Computed values

* Heusler Co2MnGa, (111) face, Co termination above Ga: r²SCAN work function 4.10 eV
* GdPd2Ge2 in I4/mmm, (001) surface, ending in Ge over 2 Pd: r²SCAN work function 4.49 eV
* ZrCu in Cm, (110) surface, ending in Cu over Zr and Zr: r²SCAN work function 4.09 eV
* Heusler Ni2NbGa in Fm-3m, (100) surface, ending in NbGa over 2 Ni: r²SCAN work function 4.02 eV
* CrGe in P213, (111) surface, ending in half a plane of Ge over 3 Cr: r²SCAN work function 4.21 eV
* Ba3YIr2O9 in P63/mmc, (10-10) surface, ending in half a plane of Ba2Y2 over O: r²SCAN work function 2.05 eV
* Heusler CuAuZn2 in Fm-3m, (111) surface, ending in half a plane of Cu over Zn: r²SCAN work function 4.44 eV
* Mn2Ga2Ge in #12, (100) face, Ge termination above MnGa: r²SCAN work function 4.78 eV
* GdRhIn2 in #63, (100) face, GdRhIn2 termination above GdRhIn2: r²SCAN work function 4.03 eV
* FeCo3Si4 in #146, (01-12) face, Si termination above CoSi and Co: r²SCAN work function 5.04 eV
* Ti6AlSi in #187, (10-10) face, TiSi termination above 2 Ti: r²SCAN work function 3.99 eV
* Ba3FeIr2O9 in #194, (0001) face, Fe termination above 3 O: r²SCAN work function 2.88 eV
* Mo3S4 in R-3, (10-11) surface, ending in S over MoS: r²SCAN work function 5.26 eV
* YCu4In in #216, (100) face, 2 Cu termination above In: r²SCAN work function 4.16 eV
* Zr2CN in #123, (001) face, ZrC termination above ZrN: r²SCAN work function 3.25 eV
* B2 MgAg, (110) face, MgAg termination above MgAg: r²SCAN work function 4.09 eV